Simulation summary

Ta in Im-3m, No. 229 (triaxial tension, σ1 = σ2 = σ3) was studied in r2SCAN, where its length of the most stretched Ta–Ta bond at 0% mean linear strain equals 2.860 Å, its length of the most stretched Ta–Ta bond at 0.8% mean linear strain equals 2.883 Å, its length of the most stretched Ta–Ta bond at 2% mean linear strain equals 2.918 Å, its length of the most stretched Ta–Ta bond at 4% mean linear strain equals 2.975 Å and its length of the most stretched Ta–Ta bond at 6% mean linear strain equals 3.032 Å.